Simulation summary

Formula & Space group & Functional & Result \\
\hline
Ge$_{5}$As$_{4}$ & No. 12 & r2SCAN & computed VBM–CBM gap 1.2 eV \\
Fe$_{3}$Ge$_{2}$Sb & No. 191 & PBE & highest magnetic moment on any atom 1.64 Bohr magnetons; μ$_{0M}$ 0.00 T; magnitude of the spin polarisation of the Fermi-level density of states 0.0 %; energy gain of the FM state over the most stable alternative spin configuration -22 meV per magnetic atom \\
Hf2RuPdSb2 & I-42d & PBE & average volume per atom 21 A^3/atom \\
Nb$_{4}$C$_{2}$N & No. 13 & r2SCAN & average volume per atom 12 A^3/atom \\